DFT results

formula & space group & case & theory & remark & result \\
\hline
free-standing (100) film of 5 cation layers cut from body-centred tetragonal (P42/mnm) GaN & - & orientation given in the axes of a 5.5 × 5.5 × 3.2 Å cell, both faces clean & PBEsol on r2SCAN+rVV10 geometries & not checked against measurements & surface formation energy (mean of both faces) 1.2 J m⁻²; ΔE vs. bulk WZ (P63mc) 377.5 meV per cation; energy of the crystal that it was cut from relative to the bulk wurtzite (P63mc) phase 114.1 meV per cation; absolute vacuum-level difference between the two surfaces 0.00 eV \\
amorphous SiO$_2$ with 4.1 OH/nm² & - & reaction O-H* + Si2Cl6 → O-Si(SiCl3)Cl2* + HCl at a full inhibitor layer of (dimethylamino)trimethylsilane (bound by SiMe3(NMe2) + H* → SiC3H9* + C2H7N; 2.8 per nm²), less one molecule per cell,, lateral cell area 1.45 nm², under 10 Pa of gas & transition-state theory on ωB97M-V//r2SCAN+rVV10 & not checked against measurements; one patch of a glass that a learned potential made; the slab has a lower form; with estimated vibrations & Arrhenius activation energy of the reaction from the adsorbed state at 400 °C 1.23 eV; base-10 logarithm of the unimolecular rate constant from the adsorbed state in s⁻¹ at 400 °C 2.5; base-10 logarithm of the reverse rate coefficient in s⁻¹ at 400 °C 3.9; log10 of the reactive sticking probability at 400 °C -10.6 \\
SiGe (space group F-43m) doped with 2.2×10²⁰ cm⁻³ Bi occupying 0.926% of the Si sublattice & - & neutral dopants arranged periodically in an ordered alloy, fixed undoped r2SCAN cell, without spin-orbit interaction & DFT-r2SCAN & the same calculation in HSE06 missed its lab check & optical effective mass of the undoped host in the rigid-band approximation at the same electron concentration 0.315 mₑ; bare plasma energy for the same number of electrons in the rigid bands of the undoped host 0.974 eV \\
silicon-rich hydrogenated amorphous silicon nitride (SiN:H) with 13% H (modelled as Si52N56H16) & - & reaction Si-N + HF → Si-F + H-N of one molecule with one Si-N bond, at one 1.79 Å bond picked for a low product, with the attacked Si bonded to 3 N and 1 Si, and the leaving N to 3 Si at angles of 111° and 128° to the bond, at the transition state & r2SCAN+rVV10 & the glass is a bond-switching model; the highest of 2 saddles & imaginary-mode wavenumber with the rest of the host held rigid 112 cm^-1; r(Si_attacked–N_leaving) 1.93 Å; interatomic distance from the attacked Si center to the F of the reacting molecule 2.29 Å; F(molecule)–H(transferred) distance 1.47 Å; internuclear distance r from the migrating H to the leaving-group N 1.08 Å \\
bare (0001)-oriented ruthenium surface & - & Cl atom (in Cl3MoO; bonded to Mo, and to Ru of the surface) of the adsorbed product of the step MoOCl4 → MoOCl3* + Cl*, adsorbate coverage of 0.99 per nm² & PBEsol ΔSCF on r2SCAN+rVV10 geometries & its lab check passed, but had no case like this; the product may have lower forms & E$_B$(Cl 2p3/2) (E$_F$ = 0, calibrated to one experimental line) 199.00 eV \\
gaseous POI & - & name: iodooxophosphorus & ωB97M-V//ωB97X-D3(BJ) & not checked against measurements & IP_vert 10.00 eV; adiabatic ionization energy 9.55 eV; vertical EA 1.38 eV; adiabatic electron affinity 1.72 eV; vertical detachment energy of the anion 1.93 eV \\
a-Hf$_2$Si$_2$O$_5$N$_2$ & - & reaction Hf-O + H2O → Hf-OH + H-O of one molecule with one Hf-O bond, at one 2.02 Å bond picked for a low transition state, with the attacked Hf bonded to 3 O and 2 N, and the leaving O to 3 Hf at angles of 122° and 133° to the bond, with the molecule beside it, before it reacts & r2SCAN+rVV10 & a learned potential made the glass; other bonds change too & Bader atomic charge Q of the attacked hafnium centre 2.56 e; QTAIM charge of the leaving O atom -1.29 e; partial charge (Bader) on the molecule's O -1.34 e; transferred-H Bader charge 0.67 e \\
Ni2Al3 & P-3m1 & (0001) surface, outer planes as cut: Al/Ni/Al/Al at depths of 0.0/0.7/1.7/3.2 Å, axes: 4.0 × 4.0 × 4.9 Å & optB88-vdW//rev-vdW-DF2 & not checked against measurements & work function Φ 4.5 eV \\
Ge (Fd-3m) with In on 0.781% of the Ge sites (3.4×10²⁰ cm⁻³) & - & periodic array of neutral dopants, at the undoped r2SCAN lattice, no spin-orbit coupling, conduction band edge taken at L & DFT-r2SCAN & the same calculation in HSE06 missed its lab check & blue shift of the absorption edge 0.364 eV; free-hole optical mass m$_{opt}$ 0.274 mₑ; Drude plasma frequency 1.31 eV \\
N-adsorbed Cu(110) (θ = 11.2 N/nm², initially adsorbate-free surface) & - & reaction 1/2 N2(g) → N(surface), surface unit cell of 0.72 nm² & RPBE//r2SCAN+rVV10 & r2SCAN+rVV10 missed its lab check; a rebuilt layer, which a real surface needn't reach & mean ΔE$_{rxn}$ from zero up to this coverage 1.27 eV; average ΔE of reaction over the coverage range from 8.4 per nm² to the present coverage 1.83 eV \\
gas-phase dissociative ionization e⁻ + AlCpH → AlH + Cp⁺ + 2 e⁻ & - & - & PBE0-D3(BJ)//ωB97X-D3(BJ) & not checked against measurements & thermochemical threshold at 0 K 10.54 eV \\
amorphous HfO2 with 6.7 OH per nm² & - & reaction O-H* + Ru(EtCp)2 → O-Ru(EtCp)* + EtCpH (Ru(EtCp)2 = bis(ethylcyclopentadienyl)ruthenium) at a full inhibitor layer of acetylacetone (enol) (bound by Hacac + OH* → C5H7O2* + H2O; 3.3 per nm²), 1.19 nm² cell & ωB97M-V//r2SCAN+rVV10 & not checked against measurements; a higher saddle may lie on the way; a surface atom is drawn up, over an unknown barrier; an unconfirmed saddle; crowded by its periodic images; one patch of a glass that a learned potential made & activation barrier from the adsorbed state 5.05 eV \\
gas-phase dissociative ionization e⁻ + Ni(CO)2(CNMe) → Ni(CO)(CNMe) + CO⁺ + 2 e⁻ & - & CNMe: methyl isocyanide & ωB97M-V//ωB97X-D3(BJ) & not checked against measurements & thermochemical threshold at 0 K 15.45 eV \\
AlH$_3$(a) → AlH$_2$(a) + H(a) on the W(110) facet & - & - & RPBE//rev-vdW-DF2 & this method puts whole depositions too far uphill & reaction energy with each species adsorbed separately -0.17 eV \\
the gas-phase ion-pair formation e⁻ + P(NH2)2 → P(NH2)⁺ + NH2⁻ + e⁻ & - & - & CCSD(T)//ωB97X-D3(BJ) & not checked against measurements & thermochemical threshold at 0 K 10.01 eV \\
O2 Zr1 & P4$_2$/nmc, no. 137 & Sr replacing Zr & DD-RSH-CAM & a further charge may be stable & highest stable charge state 0.00 e; minimum stable charge state -2 e \\